Computed values

At the HISS level, N_O + F near the interface of amorphous SiO2 on amorphous InGaZnO4 (in the amorphous InGaZnO4, 1.3 Å away from interface 1) (remark: one site in one model; one charge is only metastable; the glass itself may hold the carrier; includes a wider rearrangement of the stack; an unsure charge correction; its depth differs with its charge; the same calculation in HSE06 missed its lab check) shows a thermodynamic charge-state transition energy (+1/0) measured from the valence band top of amorphous InGaZnO4 of 3.56 eV.
According to HSE06 on r2SCAN geometries, a Zn atom (bonded to 4 O at 1.92 to 2.12 Å) in non-crystalline In-Zn oxide of metal composition In:Zn = 1:2 (defect-free, melt-quenched sample 4) (remark: such values missed their lab check; a learned potential made the glass) has a zinc-67 quadrupolar coupling C_Q of -25.7 MHz.
According to r2SCAN, the B_Ga-Ca_Ga complex in α-gallium nitride (charge -1, atom: B with 3 N at 1.46 to 1.56 Å, part of the defect) has a ground-state Bader charge of B of 2.18 e.
At the r2SCAN+rVV10//rev-vdW-DF2 level, the reaction Ni(tmeda)Cl2* → NiCl2* + tmeda* on Al/Ni-terminated NiAl(110) precovered with 11.0 H per nm² (1.64 nm² cell, tmeda: tetramethylethylenediamine) (remark: the same calculation in rev-vdW-DF2 missed its lab check on clean surfaces' barriers; the clean surface's value is doubtful; only an estimate, as no saddle converged; may be bound too weakly, as this method favours another spin; it binds differently on the clean surface) shows a transition-state energy relative to that on the clean surface, both referenced to the gas phase of 0.09 eV.
At the r2SCAN level, an O atom (bonded to 2 In and 1 Ga; 2.83 Å from the defect) at an O vacancy holding one H (charge -1; as H on metal; the missing O was bonded to 2 In and 2 Ga; nearest metals In at 1.6 Å, In at 2.0 Å, Ga at 2.2 Å, Ga at 3.0 Å and Ga at 3.3 Å) in amorphous In-Ga oxide (In:Ga = 2:1) (remark: such values missed their lab check; a learned potential made the glass; it may ionize in a larger cell; metals trap two of the electrons, and in HSE06 such forms are almost never as stable as charge +1; includes a lasting rearrangement of the glass) shows a C_Q (e²qQ/h) of ¹⁷O of 4.56 MHz and a η_Q of 0.18.
At the HSE06 on r2SCAN geometries level, an extra Ir atom in hydrogenated amorphous silicon carbonitride (SiCN:H) with 21% H (charge +1, Fermi level at mid-gap, mean over cells' lowest sites) (remark: not checked against measurements; the glass is a bond-switching model; the guest binds to a flaw of the glass in some cells) shows a solution energy relative to a free Ir atom of -6.71 eV.
At the r2SCAN level, an In atom (with a share of the trapped electrons; neighbours O at 2.15, 2.25, 2.37 and 2.55 Å; nearest metal In at 3.16 Å; 2.63 Å from the defect) at interstitial H (charge -1; as a hydroxyl; nearest metals In at 2.6 Å, Ga at 2.6 Å, In at 2.6 Å, In at 2.6 Å and Ga at 2.9 Å) in amorphous InGaZnO_x (In/Ga/Zn molar ratio 3/2/1) (remark: such values missed their lab check, which had only other elements; a learned potential made the glass; it may ionize in a larger cell; metals trap two of the electrons, and in HSE06 such forms are almost never as stable as charge +1) shows a ¹¹⁵In quadrupolar coupling constant C_Q of 328 MHz and a η_Q of 0.20.
At the harmonic transition-state theory on r2SCAN+rVV10//rev-vdW-DF2 level, RhF6* ⟶ RhF5* + F* on a 7.6 nm⁻² Cl-precovered, Si-terminated RhSi(011) surface (MnP type, b < a < c) (surface cell area 1.58 nm²) (remark: the same calculation in rev-vdW-DF2 missed its lab check on clean surfaces' barriers; the layer rearranges into a higher form than its reference, and a lower one may exist; an adsorbed state may be short-lived; it may split as it lands; may be too fast, as any rise to the separated fragments isn't counted) shows a log10 of the forward rate coefficient in s⁻¹ at 200 °C of 10.8, a log10 of the forward rate coefficient in s⁻¹ at 300 °C of 11.1 and a log10 of the forward rate coefficient in s⁻¹ at 400 °C of 11.4.
At the r2SCAN molecular dynamics level, the recoil ejection of Cl from the surface of amorphous InGaZnO4 slab, bare before 1.7 HCl per nm² were added (1.16 nm² slab at 0 K, Cl launched at 5.158 eV along the outward normal from 0.61 Å below the top atom, 1 bond to substrate Ga, single run) (remark: a learned potential made the glass) shows a normal kinetic energy of the Cl atom at 115.3 fs of 0.71 eV.
At the HISS level, a near-interface V_Si at SiO2/4H-SiC(1-100) (2.8 Å into the 4H-SiC from interface 1, at a site bonded to 4 C, Fermi level at the VBM of 4H-SiC, against Si) (remark: one site in one model; not checked against measurements) shows a formation energy, charge state -1 of 9.91 eV, a formation energy, charge state -2 of 12.65 eV, a formation energy, charge state -3 of 15.97 eV and a formation energy, charge state -4 of 20.00 eV.
According to r2SCAN, He bound to the Ti vacancy in tetragonal titanium aluminide in P4/mmm (He with 4 Ti and 8 Al neighbors) (remark: run without spin, though r2SCAN would give the crystal moments; rough, from a coarse k-mesh) has an Ω_rel of -0.2 Å³.
According to DD-r2SCAN, Re on In's site in zinc-blende InP in F-43m (net spin 2 μB at charge +2 and 1 μB at charge +1) (remark: from an extrapolated curve; such barriers missed their lab check, and real ones can be far lower) has a classical electron capture barrier at charge +2 from the configuration coordinate diagram of 2.35 eV.
According to RPBE at r2SCAN's lattice, P on C's site next to Ti on Si's site in 4H-SiC in P63mc (4H polytype, charge +1, C3v symmetry, atom: the defect's P, with 3 Si and 1 Ti as neighbours) has a highest single-atom vibrational wavenumber with all other atoms frozen of 444 cm⁻¹.
According to ωB97M-V/C-PCM//B3LYP-D4, the aqueous cleavage of the Si-O bond of Si(C(CH3)3)(CH3)2-OSiH3 (a cluster model of a silylated oxide or low-k film) by acid hydrolysis with H3O⁺ (3 extra explicit H2O, [etchant] = 1 M, direct route, no adduct) (remark: this method missed its lab check; probably too high, as the hydronium must stay beside the bond) has a ΔG(separated reactants → reactant complex) at 25 °C of 41.5 kJ mol⁻¹, a TS ΔG relative to infinitely separated reactants, Si-O bond formation, Si-O bond cleavage and H transfer, 25 °C of 112.4 kJ mol⁻¹ and a ΔG_PC relative to isolated reactants (T = 25 °C) of 58.7 kJ mol⁻¹.
At the r2SCAN level, a Zn atom (bonded to 4 O; 3.90 Å from the defect) at interstitial H (charge -1; as a hydroxyl; nearest metals Zn at 2.5 Å, Ga at 2.5 Å, Zn at 2.6 Å, Zn at 2.7 Å and Zn at 3.0 Å) in non-crystalline Ga-Zn oxide of metal composition Ga:Zn = 1:2 (remark: not checked against measurements; a learned potential made the glass; metals trap two of the electrons, and in HSE06 such forms are almost never as stable as charge +1; includes a lasting rearrangement of the glass; without the cell's charged background, about 0.2 eV higher per unit of positive charge; with the core hole its sign may differ) shows an initial-state Zn 1s core-level binding energy shift relative to the Zn average in the defect-free film of -0.02 eV and an initial-state chemical shift of the Zn 1s XPS binding energy from the same atom's defect-free value of 0.15 eV.
At the HISS level, Ge on Si's site near the interface of SiO2 on Si3N4 (0.9 Å into the amorphous SiO2 from interface 2, at a site bonded to 1 N + 3 O) (remark: one site in one model; a metastable level in HSE06; the same calculation in HSE06 missed its lab check) shows a thermodynamic charge-state transition energy (0/-1) measured from the valence band top of amorphous Si3N4 of 3.96 eV and a thermodynamic charge-state transition energy (-1/-2) measured from the valence band top of amorphous Si3N4 of 3.68 eV.
At the HSE06 level, a Pb_As center in monoclinic arsenic selenide (occupying the 4e lattice site, which has 3 selenium nearest neighbours at 2.43 Å on average, with atoms exchanged with the pure elemental phases) (remark: not checked against measurements) shows a defect formation energy at mid-gap of -0.24 eV, an equilibrium charge state for a mid-gap Fermi level of -1 e, a ΔE_f(q = +1) with the Fermi energy at the VBM of -0.33 eV and a ΔE_f(q = -1) with the Fermi energy at the VBM of 0.78 eV.
At the PBEsol on HSE06 geometries level, the Nb_Zr-Si_Zr complex in monoclinic zirconium dioxide (charge 0, spin 1/2, about C1 symmetry, nucleus: Zr with 7 O at 2.03 to 2.31 Å, 3.94 Å from the atom with the most spin) (remark: not checked against measurements) shows a C_Q(⁹¹Zr) of 31.0 MHz.
According to DD-PBE0 on HSE06 geometries, the Zr_Hf-Cu_i complex in m-hafnia (charge 0, spin 1/2, about C1 symmetry, nucleus: Zr with 7 O at 2.10 to 2.32 Å and 1 Cu at 2.55 Å, part of the defect and with the most spin) (remark: hardly checked against measurements for such a metal; this charge is never the stable one; the orbital term is left out, and may be large; the isotropic part lacks core polarization) has a b(⁹¹Zr) (axial hf coupling, A∥ = a + 2b) of -13.3 MHz.
At the optB86b-vdW on r2SCAN geometries level, Ti migration by the vacancy mechanism in OsAl in Pm-3m (starting from Ti on Os's site and a vacancy of Os, whose lowest pair has Ti moved to Al's site) (remark: not checked against measurements; the host rearranges differently round the pair and the lone vacancy) shows a vacancy–solute binding energy, positive for attraction of 0.54 eV.
According to rev-vdW-DF2, Ta in place of one Mo atom 2.4 Å below the Si-terminated hexagonal MoSi2(10-11) surface has a distance from the tantalum atom to its nearest molybdenum neighbor of 3.12 Å.
According to r2SCAN on r2SCAN+rVV10 geometries, a surface Si atom (bonded to 3 N, and to O of the adsorbate; 0.3 Å below the adsorbate-free surface's top heavy atom; Si-N 1.62 to 1.80 Å, Si-adsorbate O 1.71 Å) beside intact adsorbed Mo(CO)6 on bare β-Si3N4(0001) (coverage 0.67 per nm²) (remark: the surface is metastable, as it has a lower form; at best metastable, as a reacted form is lower) has a ground-state Bader charge of Si of 3.09 e and a Bader charge on core-ionised Si, counting the hole's positive charge of 3.08 e.
At the ωB97M-V/SMD//B3LYP-D4 level, H3PO4-mediated Sn–O bond scission in the SnO2 model cluster Sn(OH)3-OSn(OH)3 in water (microsolvated by 3 extra waters, 1 mol/L etchant, metal binds the entering ligand first) (remark: this method missed its lab check; includes the metal's uptake of water; the metal may hold too few waters; forms with a further bridge, which can be much lower, were left out) shows a ΔG(separated reactants → reactant complex) at 25 °C of -79.6 kJ mol⁻¹, a ΔG(INT) relative to isolated reactants (bond unbroken, new metal-bound group other than H₂O, T = 25 °C) of -120.8 kJ mol⁻¹, a ΔG_TS2 relative to the free reactants (Sn-O breaking, T = 25 °C) of -71.4 kJ mol⁻¹ and a ΔG_PC relative to isolated reactants (T = 25 °C) of -94.2 kJ mol⁻¹.
At the RPBE at r2SCAN's lattice level, the S_N-H_i complex in c-boron nitride (charge 0, C3v symmetry, local vibrational mode: the highest of 2, mainly a stretch of B-H) shows a wave number within the harmonic approximation of 2837 cm⁻¹.
At the HISS level, O_i near the a-Al2O3/a-InGaZn4O7 interface (0.1 Å into a-Al2O3 from interface 1, q = +2: 2 O neighbors, q = -2: 2 Al + 3 Zn neighbors, E_F = E_VBM(a-InGaZn4O7), O2 molecule reference) (remark: one site in one model; the defect moves or rebonds away from this site; not converged with the cell's size; not checked against measurements) shows a formation energy, charge state -1 of 3.24 eV.
According to harmonic transition-state theory on optB88-vdW//rev-vdW-DF2, the reaction Ru(tmm)(CO)3* → Ru(tmm)(CO)2* + CO* on Ru(10-15) precovered with 11.8 H per nm² (1.69 nm² cell, tmm: trimethylenemethane) (remark: the same calculation in rev-vdW-DF2 missed its lab check on clean surfaces' barriers; a ligand is bound by another atom than usual; may be too fast, as any rise to the separated fragments isn't counted) has a log10 of the forward rate coefficient in s⁻¹ at 200 °C of 12.9, a log10 of the forward rate coefficient in s⁻¹ at 300 °C of 12.9 and a log10 of the forward rate coefficient in s⁻¹ at 400 °C of 12.9.
At the r2SCAN level, a Bi_Cd center in zinc-blende cadmium telluride (charge state +1) shows a ⟨q_Bader⟩ over 4 Te atoms at 3.0 Å from the defect centre of -0.58 e and a ⟨q_Bader⟩ over 11 Cd atoms at 4.7 Å from the defect centre of 0.59 e.
At the ωB97M-V/SMD//B3LYP-D4 level, the wet-etch step in which aqueous HF2⁻ and NH4⁺ together break the Ge-Si bond of the SiGe model GeH(OH)2-SiH3 (with 3 extra water molecules treated explicitly, 1 mol L⁻¹ preassembled etchant, via an associative pathway) (remark: this method missed its lab check; ωB97M-V's barriers for Ge and SiGe are far above those from measured etch rates) shows an activation free energy at 25 °C (largest rise from the reactants or any earlier minimum) of 150.6 kJ mol⁻¹ and a log10 k (Eyring, per bond, k in s⁻¹, 25 °C, 1 M preassociated etchant) of -13.6.
According to r2SCAN+rVV10, a rutile-type GeO2(110) slab with 2.8 HF per nm² adsorbed on its originally bare surface (1.07 nm² surface cell) (remark: sensitive to the slab's thickness) has an initial mean Bader charge of surface Ge later bonded to 1 added F of 2.52 e, a mean net atomic charge (Bader) after modification, surface Ge with 1 added F neighbors of 2.61 e, an average initial length of the Ge–O back bonds left unbroken by the modification, for surface Ge atoms that bond to 1 added F of 1.852 Å and a mean Ge–O back-bond length after modification, intact back bonds of surface Ge bonded to 1 added F of 1.917 Å.
At the transition-state theory with Eckart tunneling on r2SCAN-D4//ωB97X-D3(BJ) level, the gas-phase proton-transfer reaction WO2(NH2)Cl + NH3 → WO2(NH2)2 + HCl (remark: the same calculation in ωB97M-V missed its lab check on rates) shows a log₁₀ of the second-order rate constant (cm³ molecule⁻¹ s⁻¹) in the infinite-pressure limit at 100 °C of -20.4, a log₁₀ of the second-order rate constant (cm³ molecule⁻¹ s⁻¹) in the infinite-pressure limit at 200 °C of -19.0, a log₁₀ of the second-order rate constant (cm³ molecule⁻¹ s⁻¹) in the infinite-pressure limit at 300 °C of -18.0 and a log₁₀ of the second-order rate constant (cm³ molecule⁻¹ s⁻¹) in the infinite-pressure limit at 400 °C of -17.2.
At the PBE0-D3(BJ)//ωB97X-D3(BJ) level, gaseous CoCp(CO)(NMe3)⁺ (doublet, cation of: carbonyl(cyclopentadienyl)(trimethylamine)cobalt) shows a quartet–doublet electronic energy gap (E_Q − E_D) of 0.49 eV.
According to HSE06 on r2SCAN geometries, an O atom (bonded to 1 In, 1 Ga and 2 Zn at 1.87 to 2.31 Å) in amorphous InGaZnO_x (In/Ga/Zn molar ratio 2/1/3) (defect-free, melt-quenched sample 4) (remark: such values missed their lab check; a learned potential made the glass; the sign means little, as η is near 1) has a C_Q (e²qQ/h) of ¹⁷O of -2.99 MHz.